Calculated properties

DFT-PBEsol predicts that the (10-10) surface plane of NiAs-type titanium(II) sulfide (slab thickness = 11.1 Å) has a computed band gap of 0.0 eV.
HSE06@PBE predicts that silver hydrogen fluoride [R-3m, No. 166] has a computed band gap of 3.5 eV.
DFT-PBE gives a 2D sheet of SnHfS2Te2 a computed band gap of 0.0 eV.
PBE+rVV10L predicts that Hf2TiZrS8 (hafnium titanium zirconium sulfide) [P2/m, No. 10] has a computed band gap of 0.3 eV.
DFT-HSE06 predicts that Pt4S3Se3Te2 [Pm, No. 6] has a computed band gap of 0.0 eV.
DFT-HSE06 predicts that the (11-20) surface plane of IGZO [R3m, No. 160] (slab thickness = 8.2 Å) has a computed band gap of 3.1 eV. Measurements on bulk InGaZnO4 (R-3m) find a band gap of 3.5 eV (single crystal).
DFT-r2SCAN predicts that the (110) surface of TiTaRu2 [P4/mmm] (6.5 Å film) has a computed band gap of 0.0 eV.
DFT-PBE predicts that the (11-20) surface of MgScGaO4 [R3m] (6.6 Å film) has a computed band gap of 3.3 eV.
DFT-HSE06 predicts that SnGeSi2O8 [P1, No. 1] has a computed band gap of 4.7 eV.
HSEsol predicts that a 2D sheet of PbSnI4 (lead tin iodide) has a computed band gap of 2.7 eV.
r2SCAN+rVV10 gives half-Heusler NiYSb a computed band gap of 0.4 eV.
DFT-PBE predicts that the (11-20) surface plane of GaAlN2 (gallium aluminum nitride) [P3m1, No. 156] (slab thickness = 7.9 Å) has a computed band gap of 2.0 eV.
HSE06@PBE gives sodium thioarsenate [P-42_1c, No. 114] a computed band gap of 2.5 eV.
DFT-HSE06 gives the (11-20) surface of MgAl2N2 [R-3m] (6.1 Å film) a computed band gap of 1.5 eV.
DFT (LDA) gives Ag5PdSn2 intermetallic [Pmm2, No. 25] a computed band gap of 0.0 eV.
r2SCAN+D3(BJ) predicts that a sheet of CuSnO2 [P4mm] (4 layers) has a computed band gap of 0.0 eV.